Computed values

Formula, Symmetry, System, Theory, Remark, N(E) within ~0.2 eV of EF [states/eV per atom]
PdPt2Sb2, R-3m, "(10-11) surface, 10.3 Å film", DFT (PBEsol), doubtful, 0.409